Computed values

Formula	Case	Functional	Remark	Result
amorphous In-Ga-Zn oxide (In:Ga:Zn = 2:1:1)	O atom (bonded to 1 In, 1 Ga and 2 Zn; 3.17 Å from the defect) at an O vacancy holding one H (charge +1; as H on metal; the missing O was bonded to 1 In and 2 Ga; nearest metals In at 1.9 Å, Ga at 2.4 Å, Ga at 2.7 Å, Zn at 3.2 Å and Zn at 3.3 Å)	HSE06 on r²SCAN geometries	such values missed their lab check; a learned potential made the glass	quadrupole coupling C_Q of ¹⁷O 3.03 MHz
m-hafnium dioxide	(H_{i}–S_{O}) defect complex, charge +3, at a 3-fold site of O, C1 symmetry, local vibrational mode: the highest of 2, mainly a stretch of O-H	r²SCAN	-	share of the mode's kinetic energy (on the defect's H) 0.94; share of the mode's kinetic energy (on an O 0.98 Å from the defect's H) 0.06